Calculated properties

Task: estimate the r2SCAN result for Li4CoFe3O8 (Pmma).
Answer: E_form -1.83 eV atom⁻¹

Task: estimate the r2SCAN+U result for Ca₈PbCu₇F₃₂ (P2, no. 3).
Answer: E_form -3.11 eV atom⁻¹

Q: What does r2SCAN+D4 give for GaSi₄Te (R3m, no. 160)?
A: The E_form is -0.12 eV atom⁻¹.

Q: What does r2SCAN give for ZnTaNbO₆ (P2₁2₁2, no. 18)?
A: The E_form is -2.72 eV atom⁻¹.

Q: What does r2SCAN give for Be₂GaGe₂N₅ (C222₁, no. 20)?
A: The E_form is -0.72 eV atom⁻¹.

Task: estimate the r2SCAN result for NiCuSb₂ (P3̄m1, no. 164).
Answer: E_form -0.13 eV atom⁻¹

Task: estimate the r2SCAN result for Hf₂Pd₅Au (P4/mmm, no. 123).
Answer: E_form -0.71 eV atom⁻¹

Q: What does r2SCANh give for Zn₁₆Sn₁₅O₄₅(SeO₃) (R3, no. 146)?
A: The E_form is -1.69 eV atom⁻¹.

Task: estimate the r2SCAN result for Pd2IrSiTe2 (Pnma).
Answer: E_form -0.40 eV atom⁻¹

Task: estimate the HSEsol result for K₃BiCl₆ (P2₁/c, no. 14).
Answer: E_form -1.72 eV atom⁻¹

Task: estimate the r2SCAN result for SrHf₇O₁₅ (P1̄, no. 2).
Answer: E_form -3.70 eV atom⁻¹

Task: estimate the r2SCAN+rVV10 result for niobium tetratelluride (NbTe₄) (P4/mcc, no. 124).
Answer: E_form -0.37 eV atom⁻¹

Task: estimate the HSE06 result for KNb₃Mo₂O₁₄ (R3̄m, no. 166).
Answer: E_form -2.35 eV atom⁻¹

Task: estimate the r2SCAN result for copper(I) sulfide (Cu₂S) (P6₃22, no. 182).
Answer: E_form -0.23 eV atom⁻¹
In the lab, Cu2S (P21/c) shows a formation enthalpy of -19 kcal/mol (crystalline, from alpha sulfur).

Task: estimate the r2SCANh result for KZn₅V₅O₁₇(SO₄) (P1, no. 1).
Answer: E_form -2.14 eV atom⁻¹

Task: estimate the r2SCAN+rVV10 result for Rb2SrB3CN2 (C2).
Answer: E_form -0.69 eV atom⁻¹

Q: What does r2SCAN give for RbReF6 (R-3)?
A: The E_form is -2.65 eV atom⁻¹.

Q: What does r2SCAN give for CaZr₃N₃H (Pm3̄m, no. 221)?
A: The E_form is -1.29 eV atom⁻¹.

Task: estimate the r2SCAN+U+rVV10 result for copper(II) nitrate (Cu(NO₃)₂) (I4₁/a, no. 88).
Answer: E_form -0.44 eV atom⁻¹
When Cu(NO3)2 (phase not stated) is measured, the formation enthalpy is -303 kJ/mol (298 K).

Q: What does r2SCAN give for Cs2SnSe3 (C2/m)?
A: The E_form is -1.11 eV atom⁻¹.

Q: What does r2SCAN give for ZrNiAu₂ (Pmmn, no. 59)?
A: The E_form is -0.46 eV atom⁻¹.

Q: What does r2SCAN+U give for Mn₃In₃TiSbO₁₂ (R3, no. 146)?
A: The E_form is -2.12 eV atom⁻¹.

Q: What does r2SCAN give for Gd₂GaHf₃N₃ (C2/m, no. 12)?
A: The E_form is -1.44 eV atom⁻¹.

Q: What does r2SCAN give for Cr₄ZrN₅ (R3̄m, no. 166)?
A: The E_form is -1.02 eV atom⁻¹.

Task: estimate the HSE06 result for BaCuAl₃N₄ (P1̄, no. 2).
Answer: E_form -0.96 eV atom⁻¹

Q: What does r2SCAN give for Sc₃Si₂ (P4/mbm, no. 127)?
A: The E_form is -0.77 eV atom⁻¹.

Q: What does r2SCAN give for copper iron sulfide (CuFeS₂) (P4̄m2, no. 115)?
A: The E_form is -0.54 eV atom⁻¹.
Experimentally, CuFeS2 (tetragonal, I-42d) has a formation enthalpy of -190.4 kJ/mol, or -0.4933 eV/atom (298 K).

Q: What does r2SCAN give for Zr₂Ge₂PS (P4mm, no. 99)?
A: The E_form is -1.08 eV atom⁻¹.

Task: estimate the r2SCAN result for ScSnTe₂ (R3̄m, no. 166).
Answer: E_form -0.69 eV atom⁻¹

Task: estimate the r2SCAN+rVV10 result for ordered Mg₀.₅Hg₀.₅SnP₂ (I4̄, no. 82).
Answer: E_form -0.20 eV atom⁻¹

Task: estimate the r2SCAN result for BaSr2BiI2Br (P4/mmm).
Answer: E_form -1.79 eV atom⁻¹

Q: What does r2SCAN+rVV10 give for Li3Zn2Al7Sb4Te8 (P1)?
A: The E_form is -0.56 eV atom⁻¹.